When Mg substituting for Ti in anatase TiO2 in #141 is calculated with r²SCAN (remark: this charge state isn't settled), the Mg local moment for q = +1 (PAW sphere) is 0.00 μ_B.